Simulation summary

Calculations on Ti2FePdSb2 (I-42d) with BEEF-vdW (remark: doubtful: it includes the strain energy of another functional's geometry) yield a formation energy from the elements of -0.5 eV per atom.
Calculations on SnSe2 (Fdd2) with DFT (PBEsol) yield a formation energy from the elements of -0.3 eV per atom. Measurements on SnSe2 (P-3m1) find a formation enthalpy of -124.7 kJ/mol (298 K).
With r²SCAN+SOC, we obtain for ScAgZnAl (F-43m) a formation energy from the elements of -0.3 eV per atom.
Calculations on ZrNiCuAl (F-43m) with HSE06 hybrid DFT (remark: doubtful: it includes the strain energy of another functional's geometry) yield a formation energy from the elements of -0.5 eV per atom.
Calculations on Ba3Al2Sn2 (Immm) with HSE06 hybrid DFT (remark: doubtful: it includes the strain energy of another functional's geometry) yield a formation energy from the elements of -0.6 eV per atom.
Calculations on rhombohedral Zn2GeO4 with r²SCAN+D3(BJ) yield a formation energy from the elements of -1.7 eV per atom.
Calculations on SrZrPd2 (P4/mmm) with HSE06 hybrid DFT (remark: doubtful: it includes the strain energy of another functional's geometry) yield a formation energy from the elements of -0.7 eV per atom.
Calculations on Sn6AsTe3S2 (C2/m) with TM (remark: doubtful: it includes the strain energy of another functional's geometry) yield a formation energy from the elements of -0.3 eV per atom.